{"compound": "ilmenite potassium metaantimonate", "system": "Pb dopant on a K site (Pb_K), site fraction 1/8", "method": "DFT (r2SCAN)", "remark": "doubtful", "lattice parameter c [angstrom]": 18.26}
{"compound": "IrCu", "space_group": "P-6m2, No. 187", "system": "neutral Ir-site vacancy (V_Ir), 36-atom host supercell", "method": "DFT-PBEsol", "average displacement of first-nearest-neighbor atoms away from the defect site [angstrom]": -0.022, "largest displacement of a host atom [angstrom]": 0.059}
{"compound": "(10-10)-oriented ordered Mg0.5Zn0.5Se surface", "space_group": "P63mc, No. 186", "system": "film 7.2 angstroms in thickness", "method": "PBE0@PBE", "ionization potential [eV]": 6.94}
{"compound": "LaYI6", "space_group": "R3, No. 146", "method": "PBE+D3(BJ)", "average ε_∞": 4.416, "n_avg (long-wavelength limit, mean over directions)": 2.101, "birefringence (n_e − n_o)": -0.108}
{"compound": "Hf2TiC3", "space_group": "Immm, No. 71", "method": "DFT-PBE", "N(E) within ~0.2 eV of E_F [states/eV per atom]": 0.141}
{"compound": "delta′-NbN", "space_group": "P63/mmc", "method": "RPBE", "N(E) within ~0.4 eV of E_F [states/eV per atom]": 0.209}
{"compound": "Mg2CeLa", "space_group": "Fm-3m", "method": "DFT-PBEsol", "average volume per atom [Å³ per atom]": 28.5}
{"compound": "ordered Zr0.5Ti0.5", "space_group": "P-3m1, No. 164", "method": "DFT-PBE", "N(E) within ~0.2 eV of E_F [states/eV per atom]": 1.029, "mean Fermi speed [10⁵ m/s]": 2.522}
{"compound": "NaBiSeTe", "space_group": "R3m, No. 160", "method": "SevenNet-0 (machine-learned potential)", "formation enthalpy [eV atom⁻¹]": -0.66}
{"compound": "WV2MoO10", "space_group": "P-4, No. 81", "method": "SevenNet-l3i5+D3(BJ) (machine-learned potential)", "remark": "doubtful: it relaxed to a cell whose proportions differ from the given one's by over 8%", "VRH shear modulus G [GPa]": 27.92, "aggregate Young's modulus Y (VRH) [GPa]": 63.57, "elastic stiffness c11 [GPa]": 106.2, "elastic stiffness c12 [GPa]": -1.80, "elastic stiffness c13 [GPa]": 19.04, "elastic stiffness c33 [GPa]": 25.11}
{"compound": "MnCuZn2", "space_group": "P4/mmm, No. 123", "method": "SevenNet-l3i5 (machine-learned potential)", "remark": "without LO-TO splitting", "highest optical phonon frequency at Γ [1/cm]": 240}
{"compound": "indium monoantimonide (InSb)", "system": "(110) surface, film 18.8 angstroms in thickness", "method": "DFT-PBE", "E_surf [J/m²]": 0.35}
{"compound": "Zr2Ti3N5", "space_group": "C2/m", "system": "neutral Zr vacancy, 30-atom cell", "method": "revTPSS", "N(E) within ~0.4 eV of E_F [states/eV per atom]": 0.315}
{"compound": "CdHg2Te3", "space_group": "P3m1, No. 156", "system": "neutral Te-site vacancy (V_Te) (next to 1 Cd and 3 Hg), relative to the pure elements, supercell of 24 atoms", "method": "DFT-PBEsol", "formation energy E_f [eV]": 1.45}
{"compound": "PdTeSe", "space_group": "P3m1", "method": "WC", "N(E) within ~0.4 eV of E_F [states/eV per atom]": 0.438}
{"compound": "CoTaNbO6", "space_group": "Cm, No. 8", "method": "DFT-PBEsol", "density [g/cm³]": 6.618, "average nearest-neighbor distance ⟨d_NN⟩ [angstrom]": 1.872, "lattice constant a [angstrom]": 9.772, "b-axis lattice constant [angstrom]": 3.744, "lattice parameter c [angstrom]": 6.489, "angle between the a and c axes of the conventional cell [degrees]": 115.0}
{"compound": "KNaSe", "space_group": "F-43m, No. 216", "method": "DFT (LDA)", "VRH shear modulus G [GPa]": 8.42, "aggregate Young's modulus Y (VRH) [GPa]": 22.60, "energy of mixing ΔE_mix (reference states: K2Se and Na2Se, both in space group Fm-3m) [meV per atom]": 46.07}
{"compound": "(111)-oriented γ′-TiCo3 surface", "system": "film 8.2 angstroms in thickness", "method": "DFT-PBEsol", "E_surf [J/m²]": 2.62}
{"compound": "SnSi3", "space_group": "R3m", "system": "neutral Sn vacancy, 28-atom cell, Si-rich", "method": "DFT (r2SCAN)", "formation energy E_f [eV]": 3.53}
{"compound": "(010)-oriented VFeB2 surface", "space_group": "Amm2, No. 38", "system": "film 6.0 angstroms in thickness", "method": "SevenNet-0 (machine-learned potential)", "E_surf [J/m²]": 2.96}
{"compound": "HfTiSn2S8", "space_group": "C2/m, No. 12", "system": "neutral antisite Hf on the Sn sublattice (Hf_Sn), 24-atom host supercell", "method": "DFT-PBE", "average displacement of first-nearest-neighbor atoms away from the defect site [angstrom]": -0.033, "largest displacement of a host atom [angstrom]": 0.131}
{"compound": "anti-CdI2-type disilver oxide", "method": "DFT-PBE", "formation enthalpy [eV atom⁻¹]": 0.04, "measured": "Ag2O (Pn-3m): formation enthalpy = -30.6 kJ/mol (298 K)"}
{"compound": "WSSe", "space_group": "P-3m1, No. 164", "system": "freestanding sheet, 1-layer", "method": "DFT (r2SCAN)", "remark": "doubtful", "electron affinity (EA) [eV]": 4.16}
{"compound": "(11-20)-oriented Ga2BSbAs2 surface", "space_group": "P3m1, No. 156", "system": "film 9.7 angstroms in thickness", "method": "DFT (LDA)", "ionization potential [eV]": 5.04}